Calculated properties

LDA predicts that tetragonal Cd2YCP in No. 99 has a density of electronic states g(E) within roughly 0.2 eV on either side of the Fermi level of 0.125 states/eV per atom.
r2SCAN predicts that Pt2Mo-type VNi2 in No. 71 (uniaxial strain ε = -2% along [100]) has a density of electronic states g(E) within roughly 0.2 eV on either side of the Fermi level of 0.778 states/eV per atom, a mean Fermi velocity ⟨v_F⟩ of 3.856 10⁵ m/s, an E(ε) − E(0) of 3.194 meV atom⁻¹ and a stress along the uniaxial loading direction (positive for tension) of -4.942 GPa.
RPBE gives an ultrathin sheet of CdCu3O4 a density of electronic states g(E) within roughly 0.2 eV on either side of the Fermi level of 0.335 states/eV per atom.
TPSS gives Ag (silver) (remark: doubtful) a density of electronic states g(E) within roughly 0.2 eV on either side of the Fermi level of 0.261 states/eV per atom.
PBEsol predicts that tetragonal Pb2FeBiO6 in No. 123 (remark: doubtful) has a density of electronic states g(E) within roughly 0.2 eV on either side of the Fermi level of 0.207 states/eV per atom and a degree of spin polarisation around E_F of -21.71 %.
SCAN gives tetragonal Ni3Cu2Al5 in No. 123 (uniaxial strain ε = +3% along [110]) (remark: doubtful: the k-mesh, or the interpolation on it, may be too coarse) a density of electronic states g(E) within roughly 0.2 eV on either side of the Fermi level of 0.255 states/eV per atom.
PBEsol predicts that orthorhombic TaNbSe5 in No. 38 has a density of electronic states g(E) within roughly 0.2 eV on either side of the Fermi level of 0.581 states/eV per atom.
PBEsol predicts that an ultrathin sheet of TiTe2 (titanium ditelluride) has a density of electronic states g(E) within roughly 0.2 eV on either side of the Fermi level of 0.475 states/eV per atom.
WC gives orthorhombic Ti3VSi4 in No. 47 (+3% biaxial (010) strain at constant perpendicular cell length) (remark: doubtful: the average over energy may be far from the value at the Fermi level itself, and can even change the other way) a density of electronic states g(E) within roughly 0.2 eV on either side of the Fermi level of 0.708 states/eV per atom.
PBEsol+D3(BJ) gives trigonal Cu2CdSnO4 in No. 164 a density of electronic states g(E) within roughly 0.2 eV on either side of the Fermi level of 0.550 states/eV per atom and a maximum site-projected spin moment of 0.000 μB.
vdW-DF-C09 gives Fe6AgNi in P-6m2 a density of electronic states g(E) within roughly 0.2 eV on either side of the Fermi level of 1.497 states/eV per atom, a degree of spin polarisation around E_F of 19.91 % and a maximum site-projected spin moment of 1.740 μB.
PBEsol gives NbPtS2Se2 in P3m1 a density of electronic states g(E) within roughly 0.2 eV on either side of the Fermi level of 0.418 states/eV per atom.
LAK gives cubic Bi (bismuth) in No. 221 (at p = 10 GPa) (remark: doubtful) a density of electronic states g(E) within roughly 0.2 eV on either side of the Fermi level of 0.480 states/eV per atom.
PBE predicts that monoclinic SnGe5Si2 in No. 8 has a density of electronic states g(E) within roughly 0.2 eV on either side of the Fermi level of 0.018 states/eV per atom.
LDA predicts that rhombohedral antimony (-2.25% biaxial strain parallel to (10-10)) (remark: doubtful: the k-mesh, or the interpolation on it, may be too coarse) has a density of electronic states g(E) within roughly 0.2 eV on either side of the Fermi level of 0.102 states/eV per atom.
rev-vdW-DF2 gives trigonal Hf2TaSe6 in No. 164 a density of electronic states g(E) within roughly 0.2 eV on either side of the Fermi level of 0.299 states/eV per atom.
PBEsol gives cubic tantalum carbide a density of electronic states g(E) within roughly 0.2 eV on either side of the Fermi level of 0.313 states/eV per atom, a mean Fermi velocity ⟨v_F⟩ of 9.596 10⁵ m/s, a C11 of 777.2 GPa, a C12 of 131.5 GPa and a C44 of 183.8 GPa. In experiments on it, the C11 is 595 GPa (B1, single crystal, ultrasonics), the C12 is 150 GPa (B1, single crystal, neutron data) and the C44 is 190 GPa (B1, single crystal, neutron data).
PBEsol predicts that Au4CuIn2Sn in Pmm2 has a density of electronic states g(E) within roughly 0.2 eV on either side of the Fermi level of 0.337 states/eV per atom.
PBE predicts that cubic RuIr in No. 221 has a density of electronic states g(E) within roughly 0.2 eV on either side of the Fermi level of 1.776 states/eV per atom, a mean Fermi velocity ⟨v_F⟩ of 3.477 10⁵ m/s, a degree of spin polarisation around E_F of 4.76 % and a maximum site-projected spin moment of 0.567 μB.
LDA predicts that tetragonal Cd3Cu3P4 in No. 111 (at p = 8 GPa) (remark: doubtful) has a density of electronic states g(E) within roughly 0.2 eV on either side of the Fermi level of 0.434 states/eV per atom.
vdW-DF-cx gives AgGa in Pm-3m (on the lattice of IrGa) a density of electronic states g(E) within roughly 0.2 eV on either side of the Fermi level of 0.321 states/eV per atom and a mean Fermi velocity ⟨v_F⟩ of 10.66 10⁵ m/s.
PBEsol predicts that hexagonal NbMoN2 in No. 187 has a density of electronic states g(E) within roughly 0.2 eV on either side of the Fermi level of 0.390 states/eV per atom.
GFN1-xTB (tight binding) predicts that trigonal SnSi7 in No. 156 has a density of electronic states g(E) within roughly 0.2 eV on either side of the Fermi level of 0.088 states/eV per atom.
SCAN gives monoclinic TaNb3N4 in No. 12 (at p = 5 GPa) a density of electronic states g(E) within roughly 0.2 eV on either side of the Fermi level of 0.358 states/eV per atom.